hexagonal Y5In3S in P6_3/mcm, No. 193
functional: DFT (r2SCAN)
S 3p electron count per atom (filled states): 4.6
centre of gravity of the occupied S 3p states with respect to the Fermi energy: -4.77 eV

monoclinic Cs2Ce2O5 in C2/m, No. 12
functional: DFT (r2SCAN)
O 2p electron count per atom (filled states): 4.7
normalized first moment of the occupied O 2p projected density of states about the VBM: -1.39 eV